DFT (r2SCAN) run on (10-10)-oriented CuHo3GeS7 surface in No. 173 (remark: 4f levels left out) finished: ionization energy = 5.84 eV
r²SCAN+rVV10 run on YZnAsS in R3m, (11-20) surface finished: ionization energy = 4.56 eV